DFT results

When Ga_Li (next to 8 Li) in Li-Au compound Li3Au (#225) (1 in 24) is calculated with DFT-PBE, the N(E) within ~0.4 eV of E_F is 0.330 states/eV per atom.
When As_Se in Cu2Se (copper selenide) (#63) (25% As) is calculated with DFT-PBE, the N(E) within ~0.4 eV of E_F is 0.190 states/eV per atom.
We ran DFT (LDA) on NaAlSi (P4/nmm) (remark: doubtful: the average over energy may be far from the value at the Fermi level itself, and can even change the other way) and found that its N(E) within ~0.4 eV of E_F is 0.152 states/eV per atom.
We ran DFT-PBE on Al_Zn in ZnGePAs (#160) (14.3% Al) and found that its N(E) within ~0.4 eV of E_F is 0.237 states/eV per atom.
When Zn substituting for Pd in PdCu3 (R-3m) (under -1% of biaxial strain in the (111) plane, 25% Zn) is calculated with WC, the N(E) within ~0.4 eV of E_F is 0.290 states/eV per atom.
When As_S in cubic CuTi2S4 (12.5% As) is calculated with DFT-PBEsol (remark: doubtful), the N(E) within ~0.4 eV of E_F is 0.389 states/eV per atom.
When N_C (next to 6 Ta) in TiTa3Al2C2 (titanium tantalum aluminum carbide) (#156) (1 in 8) is calculated with DFT-PBEsol, the N(E) within ~0.4 eV of E_F is 0.344 states/eV per atom.
We ran rev-vdW-DF2 on Ag_Pt (next to 2 Co, 2 Pt and 6 Si) in CoPt2NiSi4 (cobalt platinum nickel silicide) (#6) (under +0.5% of biaxial strain in the (001) plane (on the ordered crystal's own axes), 12.5% Ag) and found that its N(E) within ~0.4 eV of E_F is 0.289 states/eV per atom.